First-principles data

Al3GaIn3P7 (R3m) ((0001) in-plane biaxial strain of -2%) was studied in MACE-MPA-0 (machine-learned potential), where its E_strained − E_unstrained equals 9.905 meV/atom and its average in-plane stress (tensile positive) equals -3.500 GPa.
SnAlPt2Ca (P4/nmm) (uniaxial strain ε = +2% along [110]) was studied in CHGNet 0.3.0 (machine-learned potential), where its E_strained − E_unstrained equals 0.306 meV/atom and its σ_uniaxial (tensile > 0) equals 0.279 GPa.
Within PET-OMat-S+D3(BJ) (machine-learned potential), ordered Cd0.4Zn0.6S0.4Te0.6 (R3m) ((0001) in-plane biaxial strain of -2%) is found to have an E_strained − E_unstrained of 5.826 meV/atom and an average in-plane stress (tensile positive) of -1.803 GPa.
AlGaIn5P7 (R3m) ((0001) in-plane biaxial strain of +2.4%) was studied in PET-OMat-S (machine-learned potential), where its E_strained − E_unstrained equals 11.57 meV/atom and its average in-plane stress (tensile positive) equals 3.015 GPa.
Within PET-OMat-S (machine-learned potential), Cu3Sr2O5 (Immm) (under +2.25% shear between [010] and [001]) is found to have an E_strained − E_unstrained of 1.564 meV/atom and a shear stress σs of 1.723 GPa.
ordered Mg0.25Cd0.75S0.5Se0.5 (R3m) ((0001) in-plane biaxial strain of +1%) was studied in r2SCAN meta-GGA, where its E_strained − E_unstrained equals 1.502 meV/atom and its average in-plane stress (tensile positive) equals 1.318 GPa.
Within rev-vdW-DF2, HRhS2 (Pmn21) (+1.6% biaxial strain in the (010) plane, other dimensions held) is found to have an E_strained − E_unstrained of 4.729 meV/atom and an average in-plane stress (tensile positive) of 2.911 GPa.
In5GaSb6 (C222) (+3% biaxial strain in the (010) plane, other dimensions held) was studied in r2SCAN meta-GGA, where its E_strained − E_unstrained equals 17.06 meV/atom and its average in-plane stress (tensile positive) equals 2.566 GPa.